Calculated properties

Calculations on SO2 (Aea2) (at 6 GPa) with DFT (LDA) yield an electron band mass of 1.23 m0.

As measured, In2Se (phase not stated) has a density of 6.17 g/cm³. Calculations on In2Se (Pnnm) with DFT (r2SCAN) yield a lattice parameter a of 11.46 Å, a cell parameter along the b axis of 15.41 Å, a unit-cell parameter c of 3.872 Å, a mass density of 5.994 g cm⁻³, a ⟨d_NN⟩ of 2.822 Å and a d_min(Se–first shell) of 2.778 Å.

Calculations on the Rb-Na-Bi compound Rb2NaBi (P63/mmc, No. 194) with PET-MAD-S 1.6 (machine-learned potential) yield a volume of 44.0 Å^3/atom.

With CHGNet 0.3.0 (machine-learned potential), we obtain for Mn2MoN (R3m) (+2% biaxial strain in the (11-20) plane) a strain-induced change in total energy of 5.537 meV/atom and an average in-plane stress (σ_xx + σ_yy)/2 (tensile > 0) of 4.214 GPa.